## Ru(0001), with a quarter layer of O in hcp hollows (2×2), surface O atom (bonded to 2 Ru, and to Mo of the adsorbate; 0.4 Å above the adsorbate-free surface's top heavy atom) beside reacted MoO2Cl2 (split into ClMoO2 (on O and Ru) and Cl (on Ru)), coverage 0.99 per nm²
r²SCAN+rVV10 results
remark: other products may be lower
shortest O–Ru bond: 2.05 Å
largest bonded O–Ru distance: 2.20 Å
length of the O-Mo bond to the adsorbed species: 1.94 Å